Simulation summary

1. PdRu3Ti8 [No. 123]: r2SCAN mean atomic volume 15.3 A^3/atom